Calculated properties

Within BEEF-vdW, Y4PbPTe2 (space group Imma) is found to have an atomic volume of 28.6 Å3/atom.
Within N12, PbGe3Si14C2 (space group Pm) (-1% biaxial strain in the (100) plane) is found to have an atomic volume of 18.5 Å3/atom.
Within DFT (PBEsol), MnRu5Sn6 (space group C2/m) is found to have an atomic volume of 19.2 Å3/atom.
Hf4Co2Cu (space group R-3m) (+1.2% [0001] uniaxial strain) was studied in PET-MAD-S 1.6 (machine-learned potential), where its atomic volume equals 17.4 Å3/atom.
TaNb3S8 (space group Imm2) (3 GPa) was studied in SCAN+rVV10, where its atomic volume equals 18.2 Å3/atom.
Ag3Zn2F7 (space group I4/mmm) was studied in PET-MAD-S 1.6 (machine-learned potential), where its atomic volume equals 13.2 Å3/atom.
Within SevenNet-l3i5 (machine-learned potential), CaGeSeO6 (space group P312) is found to have an atomic volume of 12.2 Å3/atom.
Within DFT (PBEsol), TiAu4 (space group I4/m) (+1% [100] uniaxial strain) is found to have an atomic volume of 16.6 Å3/atom.